Hf0.5Zr0.5O2 in the polar orthorhombic Pca2_1 structure doped with Sn at 6.25% of cation sites and containing uncompensated O vacancies at 3.12% of O sites, stress-free, one quasi-random Hf15Zr15Sn2O62 cell, uniform polarization reversal with the polar and spacer layers swapping roles
functional: LDA
remark: not checked against measurements
polarization switching barrier: 64.7 meV per formula unit
ΔE between final and initial polarization states, E_final − E_initial, with dopants kept on their original sites: 44.9 meV per formula unit
switched charge density along c divided by two (Ps): 51.9 μC/cm²

gas-phase negative ion formation via e⁻ + As(O)H2 → AsH2⁻ + O
functional: PBE0-D3(BJ)//ωB97X-D3(BJ)
remark: not checked against measurements
0 K thermochemical limit for the reaction: 2.14 eV

a-Al2O3/a-InGaZn4O7 interface with a nearby oxygen vacancy, 0.2 Å into the amorphous InGaZn4O7 from interface 2, total charge 0, reaction: the O vacancy + H2 → 2 H on its cations
functional: RPBE
remark: one path at one site in one model; not checked against measurements
energy of the reaction-path starting point relative to the neutral site and H2 at infinite separation: 0.69 eV
transition-state energy, ETS, with the bare neutral site and H2 in the gas phase as the energy zero: 1.49 eV
final-state energy, EFS, with the bare neutral site and H2 in the gas phase as the energy zero: 0.56 eV

Be_Zn at the 180° domain wall parallel to (21-30) in hexagonal wurtzite ZnO, an IDB* with a kink every 2½ cells, whose step moves those kinks, charge 0, one defect per 89 Å² of wall
functional: LDA on r2SCAN+rVV10 geometries
remark: not checked against measurements
binding energy between defect and domain wall, Eb > 0 for attraction: 0.096 eV
absolute energy difference between the two domains: 0.001 eV

reaction MoCp(CO)* → Mo(Cp)* + CO* on Mo(110)
functional: RPBE//rev-vdW-DF2
remark: close to its periodic image, so may depend on the cell's size; the top lies below the separated reactants or products
reaction barrier measured from the adsorbed reactant: 0.37 eV

a-SiO2 slab with 4.1 surface OH per nm², reaction O-H* + SiCl4 → O-SiCl3* + HCl, 1.45 nm² cell, gas at 10 Pa
functional: transition-state theory on rev-vdW-DF2//r2SCAN+rVV10
remark: this method missed its lab check on sticking probabilities; one patch of a glass that a learned potential made; the adsorbed and transition states count from slightly different forms of the surface; the slab has a lower form
Ea(from adsorbed state, 250 °C) in the Arrhenius rate law: 1.07 eV
log10 of the first-order rate constant for reaction of the adsorbed species, in s⁻¹, at 250 °C: 0.9

corundum (aluminium oxide)
functional: optB88-vdW//rev-vdW-DF2
remark: not checked against measurements
ΔfH at T = 298 K, harmonic, referenced to Al(s) + O2(g) at p(O2) = 1 bar: -3.313 eV per atom

copper (Fm-3m), Zr_Cu-H_i pair, 108-site supercell, 4.07 Å apart, sharing 1 host neighbour, H beside 6 Cu
functional: RPBE on rescaled r2SCAN geometries
remark: not checked against measurements
pair binding energy (positive when binding is favorable): 0.032 eV

a-Ta2O5 slab with 4.7 surface OH per nm², inhibitor layer of acetic acid (bound by AcOH + OH* → C2H3O2* + H2O), 1.27 nm² cell
functional: HSE06-D3(BJ)//r2SCAN+rVV10
remark: r2SCAN+rVV10 missed its lab check on layers' densities and losses; one patch of a glass that a learned potential made; the slab has a lower form
coverage-dependent reaction energy per added molecule (0 to 0.8 molecules per nm²): -0.61 eV
coverage-dependent reaction energy per added molecule (0.8 to 1.6 molecules per nm²): -0.54 eV
coverage-dependent reaction energy per added molecule (1.6 to 2.4 molecules per nm²): -0.22 eV
coverage-dependent reaction energy per added molecule (2.4 to 3.1 molecules per nm²): -0.09 eV
coverage-dependent reaction energy per added molecule (3.1 to 3.9 molecules per nm²): -0.05 eV

InGaZnO4 (P2/m), Si on Ga's site next to a vacancy of In, Ga and Zn ordered in rows, charge -2, C1 symmetry, atom: the defect's Si, with 4 O as neighbours
functional: r2SCAN
Einstein frequency along the stiffest axis (all other atoms fixed): 638 cm^-1
Einstein wavenumber along the intermediate principal axis (all other atoms fixed): 631 cm^-1
single-atom vibrational frequency in the softest direction with all other atoms frozen: 587 cm^-1

the reaction AlF2I* → AlFI* + F* on Al-terminated γ-TiAl(110)
functional: RPBE//rev-vdW-DF2
remark: this method puts whole depositions too far uphill
surface reaction energy ΔE, each adsorbate in its own cell: 0.42 eV

CH3NHC adsorbed on the Al/Co-terminated CoAl(110) surface
functional: RPBE//rev-vdW-DF2
remark: the same calculation in rev-vdW-DF2 missed its lab check
E_form (ref. CH4(g), NH3(g), H2(g)): 2.23 eV